Computed values

Within HSE06 hybrid DFT, a hydrogen interstitial (H_i) in AlH3 (R-3c) is found to have a defect's acceptor level by HSE06, above the valence-band top of 3.44 eV.
A calcium dopant on a sodium site (Ca_Na) in Na2PtH6 (Fm-3m) was studied in HSE06 hybrid DFT, where its defect's acceptor level by HSE06, above the valence-band top equals 4.60 eV.